[HSE06 on r²SCAN geometries] a-InGaZnO4 at a low density of 5.24 g/cm³, O atom (bonded to 2 Ga and 1 Zn; to 2 Ga and 2 Zn without the defect; 2.65 Å from the defect) at an O vacancy holding one H (charge +1; as H on metal; the missing O was bonded to 2 Ga and 1 Zn; nearest metals Ga at 1.7 Å, Ga at 1.8 Å, Zn at 3.4 Å, Ga at 3.9 Å and In at 3.9 Å) (remark: such values missed their lab check; a learned potential made the glass): C_Q(¹⁷O) = -4.26 MHz